Q: What does PBEsol give for a neutral silicon antisite on the germanium site (site 5 of 5) in ordered Ge₀.₈₇₅Si₀.₁₂₅ (space group No. 12) (32-atom cell)?
A: The mean outward shift of the defect site's first shell of neighbours is -0.039 Å and the largest shift of a host atom is 0.041 Å.

Q: What does vdW-DF-cx give for TaWS2Se2 (space group P-6m2) (remark: doubtful)?
A: The density of states within about 0.4 eV of the Fermi level is 0.379 states/eV per atom.

Task: estimate the LDA result for In₃Al₂GaSe₆ (space group No. 8).
Answer: hole mass (harmonic mean over directions) 0.291 m_e

Task: estimate the r2SCAN result for Mg2CdZnS3O (space group Pm).
Answer: mean electron mass 0.26 m_e

Task: estimate the SevenNet-l3i5 (machine-learned potential) result for ordered Mg₂Sn₀.₅Ge₀.₅O₂Se₂ (space group No. 8).
Answer: volume 21.7 Å³/atom

Task: estimate the PBE result for a neutral Ge vacancy (site 2 of 2) in GeSi2N4 (space group Pm) (28-atom cell).
Answer: mean outward shift of the defect site's first shell of neighbours 0.039 Å and largest shift of a host atom 0.091 Å

Task: estimate the PET-OMAD-S (machine-learned potential) result for the (112̄0) surface plane of MoP (space group No. 187) (8.0 Å film).
Answer: surface energy 2.54 J/m2

Task: estimate the MACE-MPA-0 (machine-learned potential) result for P substituting for N (next to 1 Cr and 5 Ti) in Ti3CrN4 (space group P4/mmm) (1 in 16).
Answer: substitution energy 2.95 eV

Task: estimate the PBEsol result for ordered Sn₀.₂₅Ge₀.₅Si₀.₂₅O₂ (space group No. 2).
Answer: mean electron mass 0.26 m_e

Q: What does PET-MAD-S 1.6 (machine-learned potential) give for MgInPt₂Zn₂ (space group No. 44)?
A: The volume is 16.4 Å³/atom.

Task: estimate the LDA result for a neutral sodium vacancy in hexagonal Na₃Bi (space group No. 194) (24-atom cell, Bi-rich) (remark: doubtful: it includes the strain energy of another functional's geometry).
Answer: defect formation energy 0.48 eV

Task: estimate the PET-OMAD-S (machine-learned potential) result for Zr substituting for W (site 2 of 4) in W4Ge3Si5 (space group Cm) (1 in 12).
Answer: substitution energy -0.56 eV